When anatase-phase TiO2 with 2 La substituted for Ti and 2 H inserted interstitially in a cell of 8 formula units (energetically most favorable arrangement found, stress-free cell (P-1)) is calculated with r²SCAN+rVV10 (remark: not checked against measurements; the anatase cell is partly reconstructed), the average length of the bonds to titanium is 1.901 Å, the shortest Ti bond length is 1.776 Å, the Ti-site ECoN is 4.9, the max. Ti displacement from ideal site is 0.83 Å, the average length of the bonds to lanthanum is 2.450 Å and the shortest La bond length is 2.375 Å. We ran r²SCAN+rVV10 on rutile TiO2 with 2 Y for Ti and 1 O vacancy in 8 formula units (lowest arrangement found, (101) film clamped to the lattice of RuO2, space group P1) (remark: not checked against measurements; the rutile cell is partly reconstructed) and found that its average length of the bonds to titanium is 1.899 Å, its shortest Ti bond length is 1.760 Å, its Ti-site ECoN is 4.9, its max. Ti displacement from ideal site is 0.85 Å, its average length of the bonds to yttrium is 2.289 Å and its shortest Y bond length is 2.149 Å. We ran r²SCAN+rVV10 on anatase-type TiO2 doped with 1 Ti-site La and 1 O-site F per 8 formula units (lowest-energy arrangement identified, zero stress, space group Cm (No. 8)) (remark: not checked against measurements; functionals give different space groups) and found that its average length of the bonds to titanium is 1.938 Å, its shortest Ti bond length is 1.832 Å, its Ti-site ECoN is 5.8, its max. Ti displacement from ideal site is 0.33 Å, its average length of the bonds to lanthanum is 2.350 Å and its shortest La bond length is 2.247 Å. When the alpha-PbO2-type polymorph of TiO2 with 1 boron and 1 tantalum co-substituted for titanium in every 8 formula units (space group P1, fully optimized lattice, most stable atomic arrangement found) is calculated with r²SCAN+rVV10 (remark: not checked against measurements; the α-PbO2-type cell's phonons weren't tested), the average length of the bonds to titanium is 1.930 Å, the Ti-site ECoN is 5.3, the average length of the bonds to boron is 1.388 Å, the B-site ECoN is 3, the average length of the bonds to tantalum is 1.962 Å and the Ta-site ECoN is 5.4. When the alpha-PbO2-type polymorph of TiO2 with 1 gallium and 1 tantalum co-substituted for titanium in every 16 formula units (space group C2, fully optimized lattice, most stable atomic arrangement found) is calculated with r²SCAN+rVV10 (remark: not checked against measurements; the α-PbO2-type cell's phonons weren't tested), the average length of the bonds to titanium is 1.940 Å, the Ti-site ECoN is 5.5, the average length of the bonds to gallium is 1.975 Å, the Ga-site ECoN is 5.9, the average length of the bonds to tantalum is 1.967 Å and the Ta-site ECoN is 5.7. When TiO2 in the rutile structure (C2 structure, (100) film constrained to the WO2 lattice) is calculated with r²SCAN+rVV10 (remark: not checked against measurements; one mode may be slightly unstable), the average length of the bonds to titanium is 1.929 Å, the shortest Ti bond length is 1.854 Å, the Ti-site ECoN is 5.7, the max. Ti displacement from ideal site is 0.13 Å and the max. O displacement from ideal site is 0.12 Å. When TiO2 in the rutile structure (biaxially strained (111) film, ε = -1%, space group C2/m) is calculated with r²SCAN+rVV10 (remark: not checked against measurements), the average length of the bonds to titanium is 1.947 Å, the shortest Ti bond length is 1.937 Å, the Ti-site ECoN is 6, the max. Ti displacement from ideal site is 0.00 Å and the max. O displacement from ideal site is 0.01 Å. When anatase TiO2 with 4 interstitial H and 1 Ti vacancy in 8 formula units (space group P1, fully optimized lattice, most stable atomic arrangement found) is calculated with r²SCAN+rVV10 (remark: not checked against measurements), the average length of the bonds to titanium is 1.935 Å, the Ti-site ECoN is 5.6, the average length of the bonds to hydrogen is 0.983 Å and the H-site ECoN is 1. We ran r²SCAN+rVV10 on rutile-phase TiO2 containing 1 Mg in place of Ti and 2 F in place of O per 16 formula units (energetically most favorable arrangement found, stress-free cell (C2/m)) (remark: not checked against measurements) and found that its average length of the bonds to titanium is 1.947 Å, its shortest Ti bond length is 1.828 Å, its Ti-site ECoN is 5.8, its max. Ti displacement from ideal site is 0.17 Å, its average length of the bonds to magnesium is 2.013 Å and its shortest Mg bond length is 2.007 Å. We ran r²SCAN+rVV10 on anatase TiO2 with 1 Pb for Ti and 2 Ta for Ti in 8 formula units (lowest arrangement found, stress-free, space group P2) (remark: not checked against measurements) and found that its average length of the bonds to titanium is 1.917 Å, its Ti-site ECoN is 5.3, its average length of the bonds to tantalum is 1.972 Å, its Ta-site ECoN is 5.9, its average length of the bonds to lead is 2.495 Å and its Pb-site ECoN is 5.9. We ran r²SCAN+rVV10 on rutile-structured TiO2 with 1 barium substituted for titanium and 1 missing oxygen atom per 8 formula units (lowest-energy arrangement identified, zero stress, space group Cm (No. 8)) (remark: not checked against measurements; the rutile cell is partly reconstructed) and found that its average length of the bonds to titanium is 1.901 Å, its shortest Ti bond length is 1.709 Å, its Ti-site ECoN is 4.9, its max. Ti displacement from ideal site is 0.74 Å, its average length of the bonds to barium is 2.607 Å and its shortest Ba bond length is 2.461 Å. When anatase TiO2 with 2 Ga for Ti and 2 Cl for O in 8 formula units (lowest arrangement found, stress-free, space group P21) is calculated with r²SCAN+rVV10 (remark: not checked against measurements; the anatase cell is probably only metastable), the average length of the bonds to titanium is 1.918 Å, the Ti-site ECoN is 5.1, the average length of the bonds to gallium is 1.864 Å and the Ga-site ECoN is 3.3.